{"compound": "an O vacancy near the interface of amorphous Al2O3 on β-Ga2O3(-201)", "system": "1.4 Å into the amorphous Al2O3 from interface 1, at a site bonded to 3 Al", "method": "TASK", "remark": "one site in one model; a lower structure may be missing; the same calculation in HSE06 missed its lab check", "(+2/0) CTL referenced to the VBM of β-Ga2O3 [eV]": 3.24}
{"compound": "V_O–NH complex near the a-SiO2/β-Ga2O3(-201) interface", "system": "1.0 Å on the β-Ga2O3 side of interface 1", "method": "HISS", "remark": "one site in one model; a metastable level in HSE06; the passivant doesn't stay bonded at the defect; the same calculation in HSE06 missed its lab check", "(+4/+3) CTL referenced to the VBM of β-Ga2O3 [eV]": 1.07, "(+3/+2) CTL referenced to the VBM of β-Ga2O3 [eV]": 2.17, "(+2/+1) CTL referenced to the VBM of β-Ga2O3 [eV]": 1.32, "(+1/0) CTL referenced to the VBM of β-Ga2O3 [eV]": 1.86}